DFT (r2SCAN) gives Y3InAs4 (Pm-3m) a bulk elastic modulus of 78 GPa. r²SCAN+rVV10 gives Rb3Cd7TlIn3Sb13 (Cm) a bulk elastic modulus of 39 GPa. r²SCAN+rVV10 gives Al1 Na1 S2 (Pbca) a bulk elastic modulus of 38 GPa. DFT (r2SCAN) predicts that Ba3 Cu8 Se6 Te2 Tl1 (P4/mmm) has a bulk elastic modulus of 54 GPa. DFT-PBEsol predicts that Be1 Os1 Si2 Ta4 (I4/mcm) has a bulk elastic modulus of 238 GPa. DFT (r2SCAN) gives Be2 Ge1 N4 Si1 (P2_1) a bulk elastic modulus of 222 GPa. r²SCAN+rVV10 gives As1 Na2 Sb1 Se4 (C2) a bulk elastic modulus of 26 GPa. DFT (r2SCAN) predicts that Al1 Ge3 Mo3 Si2 (P1) has a bulk elastic modulus of 190 GPa. r²SCAN+rVV10 gives Ba1 F6 Te1 (P-1) a bulk elastic modulus of 45 GPa. DFT (r2SCAN) predicts that lithium lutetium fluoride (P4/nbm) has a bulk elastic modulus of 95 GPa. Measurements on LiLuF4 (scheelite, I41/a) find a bulk modulus of 85 GPa (298 K, Birch-Murnaghan fit, synchrotron powder XRD). DFT (r2SCAN) predicts that As1 Na1 S2 Sc2 (R-3m) has a bulk elastic modulus of 62 GPa. r²SCAN+rVV10 gives Sb2As (P-3m1) a bulk elastic modulus of 71 GPa. r²SCAN+D4 predicts that S3 Sb1 Sc1 (Pnma) has a bulk elastic modulus of 37 GPa. DFT-PBEsol gives HfTiPt4Zn2 (P4/mmm) a bulk elastic modulus of 214 GPa. DFT-PBEsol predicts that C3 Si2 Ti5 (R-3m) has a bulk elastic modulus of 189 GPa. DFT (r2SCAN) gives Co1 Si1 V1 (F-43m) a bulk elastic modulus of 209 GPa. DFT-PBEsol gives Sc3SiSe2 (Immm) a bulk elastic modulus of 87 GPa. DFT (r2SCAN) predicts that Hg2 Se4 Si1 (I-42m) has a bulk elastic modulus of 31 GPa. DFT (r2SCAN) gives Co1 F4 Na2 (Pbam) a bulk elastic modulus of 62 GPa. r²SCAN+rVV10 gives Ba1 Ca1 S4 Se1 Sn1 Sr2 (P1) a bulk elastic modulus of 47 GPa. r²SCAN+U predicts that O4 W1 Zn2 (C2/c) has a bulk elastic modulus of 92 GPa. DFT (r2SCAN) predicts that Ba2 C6 N1 (P-3m1) has a bulk elastic modulus of 109 GPa. DFT-PBEsol predicts that Pa1 Si3 (Pm-3m) has a bulk elastic modulus of 134 GPa. DFT (r2SCAN) gives Ti7O9N2 (C2/m) a bulk elastic modulus of 202 GPa. r²SCAN+U gives CuZnAsO4 (P31) a bulk elastic modulus of 25 GPa. r²SCAN+rVV10 gives Cl3 In3 S2 Te1 (Cmc2_1) a bulk elastic modulus of 21 GPa. r²SCAN+rVV10 predicts that Ag1 In1 Se4 Sn1 (I-4) has a bulk elastic modulus of 33 GPa. r²SCAN+rVV10 predicts that Be1 K2 Se2 (Ibam) has a bulk elastic modulus of 29 GPa. DFT (r2SCAN) gives BaSc4O6 (Cmcm) a bulk elastic modulus of 152 GPa. r²SCAN+U predicts that Cu2MoO4 (C2/c) has a bulk elastic modulus of 64 GPa. DFT-PBEsol predicts that Au2 Ca1 Si2 (I4/mmm) has a bulk elastic modulus of 106 GPa. r²SCAN+rVV10 predicts that As4 O12 Si3 (P1) has a bulk elastic modulus of 31 GPa.